Simulation summary

## MgZnO2 [No. 160], +1.2% biaxial strain in the (0001) plane
r2SCAN+D3(BJ)-ATM results
static dielectric constant κ: 7.2

## Al5P2As3 [No. 160], +0.5% biaxial strain in the (0001) plane
PBE results
static dielectric constant κ: 11.2

## BAs [No. 216], on the lattice of BP
LDA results
static dielectric constant κ: 9.6

## Al3BN4 [P-43m]
r2SCAN+D4 results
static dielectric constant κ: 9.6

## Mg2SSe [No. 31]
PBEsol results
static dielectric constant κ: 7.1

## willemite-II Si3N4 [No. 220]
PBEsol results
static dielectric constant κ: 9.6
lab value: Si3N4 (amorphous): static permittivity = 7.5

## InScN2 [No. 156], +2% uniaxial strain along [1-100]
PBEsol results
static dielectric constant κ: 13.4

## BaCaF2Cl2 [P4mm], +1.6% uniaxial strain along [001], other dimensions held
LDA results
static dielectric constant κ: 11.4

## W3S5Se [Cm], +1% biaxial strain in the (001) plane
PBE+D3(BJ) results
remark: doubtful
static dielectric constant κ: 12.2

## Na3Cl2Br [No. 187]
PBEsol results
static dielectric constant κ: 6.6

## Mg4S2SeTe [P3m1]
PBE results
static dielectric constant κ: 7.5

## Au2BrF [No. 109]
PBE+D3(BJ) results
remark: doubtful
static dielectric constant κ: 7.6

## rutile TiO2 [No. 136], -1.2% biaxial strain in the (001) plane
PBEsol results
remark: doubtful
static dielectric constant κ: 275.6
lab value: unstrained TiO2 (rutile, P42/mnm): static permittivity = 173 (single crystal, along the principal crystal axis)

## zinc-blende SiGe [F-43m], +3.6% shear strain between [110] and [001]
PBE results
remark: doubtful
static dielectric constant κ: 15.9

## rocksalt MgS [No. 225], +5.4% shear strain between [001] and [110]
PBE results
static dielectric constant κ: 16.5
lab value: unstrained MgS (rock salt, Fm-3m): static permittivity = 11

## AgAsO2 [No. 5], +1% uniaxial strain along [001]
PBEsol results
static dielectric constant κ: 9.1